ordered Mg0.75Zn0.25S (space group I-42m, No. 121); HSE06; computed direct band gap 4.22 eV
AlSiSe (space group R-3m, No. 166); r2SCAN; volume per atom 24.1 Å³ per atom
PbCd3Zn8Te12 (space group P1); HSEsol; formation energy from the elements -0.51 eV/atom
SrZrTe3(100) surface (space group Pnma, No. 62); r2SCAN+rVV10 (remark: perhaps lowered by a distortion); surface energy 0.50 J m⁻²
SrBi2 (space group P21/m), (11-2) surface; r2SCAN+rVV10; workfunction 3.73 eV
La2InO2 (space group I4/mmm), neutral O vacancy; r2SCAN; vacancy-induced Δμ_tot 0.14 μ_B
RbNa2Bi (space group Pmmn, No. 59), interstitial Cu atom; the study of a defect (r2SCAN+rVV10, against HSE06's band edges); defect formation energy (DFE) with EF at the center of the band gap, under defect-favoring growth conditions 0.88 eV; interstitial E_f at EF = Eg/2 (elemental chemical potential) 0.88 eV
HfZr2C3 (space group P-3m1, No. 164), interstitial He atom; r2SCAN; binding energy of an extra helium atom to the host lattice -4.27 eV; V(host + one He atom) − V(host) 5.2 Å^3; total magnetic moment of the cell with one extra He atom relative to the pristine cell 0.00 μ_B